First-principles data

crystal & space group & theory & result \\
\hline
CdNSe$_{3}$ & R$\bar{3}$ & r2SCAN+D3(BJ) & density of states N(E) averaged over approximately E$_{F}$ ± 0.2 eV 0.173 states/eV per atom \\
KLaSe2 & P63/mmc & WC & harmonic mean of the directional hole effective masses 1.142 mₑ \\